Computed values

Task: estimate the DD-r2SCANH result for Ca2GaSe4 (P21/c, monoclinic).
Answer: theoretical lowest direct bandgap 2.345 eV